First-principles data

Boltzmann equation in PET-OMat, on a structure that the potential relaxed and DFT didn't run on Ca3Cr2Si3O12 garnet, temperature: 600 (remark: without scattering by spins) finished: mean lattice thermal conductivity at 600 K by the Boltzmann equation in a learned potential = 4.17 W/(m K), lattice thermal conductivity in its best direction at 600 K by the Boltzmann equation in a learned potential = 4.17 W/(m K), lattice thermal conductivity in its worst direction at 600 K by the Boltzmann equation in a learned potential = 4.17 W/(m K), ratio of the best direction's lattice thermal conductivity to the worst's at 600 K by the Boltzmann equation in a learned potential = 1.00, mean lattice thermal conductivity with one isotope of each element at 600 K by the Boltzmann equation in a learned potential = 4.18 W/(m K), lattice thermal conductivity along a at 600 K by the Boltzmann equation in a learned potential = 4.17 W/(m K)
Boltzmann equation in PET-MAD, on a structure that the potential relaxed and DFT didn't run on Ca3Ga2Si3O12 garnet, temperature: 600 finished: mean lattice thermal conductivity at 600 K by the Boltzmann equation in a learned potential = 4.38 W/(m K), lattice thermal conductivity in its best direction at 600 K by the Boltzmann equation in a learned potential = 4.38 W/(m K), lattice thermal conductivity in its worst direction at 600 K by the Boltzmann equation in a learned potential = 4.38 W/(m K), ratio of the best direction's lattice thermal conductivity to the worst's at 600 K by the Boltzmann equation in a learned potential = 1.00, mean lattice thermal conductivity with one isotope of each element at 600 K by the Boltzmann equation in a learned potential = 4.39 W/(m K), mean width of the phonons, as a share of their frequency, at 600 K by the Boltzmann equation in a learned potential = 2.52 %